r2SCAN+rVV10, for its lowest face gives TlTa2S4 (Imm2, No. 44) a surface formation energy per unit area of 0.24 J m⁻² and a work function of 3.62 eV.